1. amorphous In-Zn oxide (In:Zn = 1:3), Zn atom (bonded to 4 O; 2.40 Å from the defect) at interstitial H (charge +1; as a hydroxyl; nearest metals Zn at 2.4 Å, Zn at 2.4 Å, Zn at 2.5 Å, Zn at 2.5 Å and In at 3.0 Å): r2SCAN (remark: not checked against measurements; a learned potential made the glass; includes a lasting rearrangement of the glass; without the cell's charged background, about 0.2 eV higher per unit of positive charge; with the core hole its sign may differ) initial-state Zn 1s core-level binding energy shift relative to the Zn average in the defect-free film -0.19 eV, initial-state chemical shift of the Zn 1s XPS binding energy from the same atom's defect-free value -0.07 eV
2. amorphous indium zinc oxide with an atomic In:Zn ratio of 1:5, Zn atom (bonded to 4 O; 2.64 Å from the defect) at interstitial H (charge +1; as a hydroxyl; nearest metals In at 2.5 Å, Zn at 2.5 Å, Zn at 2.6 Å, Zn at 2.8 Å and Zn at 2.8 Å): r2SCAN (remark: not checked against measurements; a learned potential made the glass; includes a lasting rearrangement of the glass; without the cell's charged background, about 0.2 eV higher per unit of positive charge; with the core hole its sign may differ) initial-state Zn 1s core-level binding energy shift relative to the Zn average in the defect-free film 0.25 eV, initial-state chemical shift of the Zn 1s XPS binding energy from the same atom's defect-free value 0.17 eV
3. amorphous Ga-Zn oxide (Ga:Zn = 1:5), Zn atom (with a share of the trapped electrons; neighbours O at 1.97, 2.00 and 2.00 Å; nearest metal Zn at 2.35 Å; 4.81 Å from the defect) at interstitial H (charge -1; as a hydroxyl; nearest metals Zn at 2.4 Å, Zn at 2.5 Å, Zn at 2.6 Å, Zn at 2.6 Å and Zn at 2.8 Å): r2SCAN (remark: not checked against measurements; a learned potential made the glass; it may ionize in a larger cell; metals trap two of the electrons, and in HSE06 such forms are almost never as stable as charge +1; includes a lasting rearrangement of the glass; without the cell's charged background, about 0.2 eV higher per unit of positive charge; with the core hole its sign may differ) initial-state Zn 1s core-level binding energy shift relative to the Zn average in the defect-free film 0.48 eV, initial-state chemical shift of the Zn 1s XPS binding energy from the same atom's defect-free value 0.90 eV
4. amorphous gallium zinc oxide with an atomic Ga:Zn ratio of 1:1, Zn atom (neighbours O at 1.83 and 2.01 Å; H at 1.54 Å; nearest metal Ga at 3.03 Å; 1.54 Å from the defect) at an O vacancy holding one H (charge +1; as H on metal; the missing O was bonded to 1 Ga and 3 Zn; nearest metals Zn at 2.0 Å, Zn at 2.0 Å, Ga at 2.1 Å, Zn at 2.1 Å and Ga at 3.2 Å): r2SCAN (remark: not checked against measurements; a learned potential made the glass; without the cell's charged background, about 0.2 eV higher per unit of positive charge; with the core hole its sign may differ) initial-state Zn 1s core-level binding energy shift relative to the Zn average in the defect-free film 0.99 eV, initial-state chemical shift of the Zn 1s XPS binding energy from the same atom's defect-free value 0.37 eV